clean TiN(100) surface, C atom (bonded to 3 H and N; one of 4 alike) of intact adsorbed Hf(NEtMe)4, coverage 0.56 per nm² / PBEsol ΔSCF on r2SCAN+rVV10 geometries (remark: its lab check passed, but had no case like this; the hole is probably overscreened in this small cell) / EB(C 1s) (EF = 0, calibrated to one experimental line): 286.36 eV
α-cristobalite SiO2(101) with 4.9 single silanols per nm², C atom (in C12H29O4Zr; bonded to H, O and 2 C; C-O 1.46 Å, C-C 1.51 Å) of reacted Zr(OiPr)4 (turned into C12H29O4Zr (with H from the slab, on O)), coverage 0.61 per nm² / r2SCAN ΔSCF on r2SCAN+rVV10 geometries (remark: its lab check passed, but had no case like this; other products may be lower) / C 1s core-level binding energy (CLBE, from the surface's pre-adsorption vacuum level, aligned to one measured peak): 292.00 eV